Calculated properties

orthorhombic F<sub>4</sub>K<sub>2</sub>ORu [Pbam] | DFT (r2SCAN) | volume per atom: 15.2 Å³ per atom
trigonal BaCl<sub>6</sub>KSc [P-31c] | hybrid DFT (HSE06) | computed E<sub>g</sub>^dir: 5.63 eV | computed fundamental gap including spin–orbit effects: 5.60 eV
triclinic CoO<sub>8</sub>P<sub>2</sub>Sb [P-1] | r²SCAN+U | Co 3d orbital occupancy per atom: 7.2 | band center ε_3d − E<sub>VBM</sub> of occupied Co states: -2.44 eV | Sb 5s orbital occupancy per atom: 1.2 | band center ε_5s − E<sub>VBM</sub> of occupied Sb states: -7.44 eV | Sb 5p orbital occupancy per atom: 1.2 | band center ε_5p − E<sub>VBM</sub> of occupied Sb states: -6.05 eV
tetragonal Mg<sub>2</sub>P<sub>2</sub>Rh<sub>5</sub>Si [P4/mbm] | DFT (r2SCAN) | R at λ = 450 nm: 47 % | R at λ = 550 nm: 50 % | R at λ = 633 nm: 50 % | R at λ = 650 nm: 51 %